Ba2MgS3 (space group Immm, orthorhombic) was studied in r2SCAN meta-GGA, where its lowest zone-centre optic mode frequency (negative when imaginary) equals -160.9 1/cm, its one-third of the trace of the high-frequency dielectric tensor equals 4.779 and its direction-averaged n(0) equals 2.186.

CaSn2S3 (space group I4/mmm, tetragonal) (+1% uniaxial strain along [100]) was studied in r2SCAN meta-GGA, where its volume equals 24.3 Å^3/atom.

AgGaTe2 (space group P3m1, trigonal) was studied in HSE12s, where its calculated band-gap energy equals 0.00 eV. Experiment gives AgGaTe2 (chalcopyrite, I-42d) a band gap of 1.32 eV (300 K).

Within vdW-DF, Cs2Li2SeTe (space group P4mm, tetragonal) is found to have a lowest zone-centre optic mode frequency (negative when imaginary) of 51.27 1/cm.